Computed values

At the HSE06 level, C4 Ge7 Sn1 [P3m1, trigonal] (+1% strain along the [11$\bar{2}$0] axis, no transverse cell relaxation) shows a calculated E$_{gap}$ of 0.00 eV.